Computed values

Cu (space group Fm-3m), cleavage through a sheet of Mo on Cu sites in the (100) plane, 3.92 Mo per nm² or 1 per 4 primitive cells of the plane, neutral cell, cut between atomic planes 1.79 Å apart by r2SCAN+rVV10 on r2SCAN geometries (remark: not checked against measurements) => change in work of separation per Mo solute atom vs. the undoped crystal, without surface relaxation 0.45 eV, ideal cleavage strength (rigid separation, estimated at the opening where the r2SCAN stress peaks) 26.9 GPa, relative change in peak traction compared with the pure crystal, estimated at the r2SCAN peak opening 6.4 %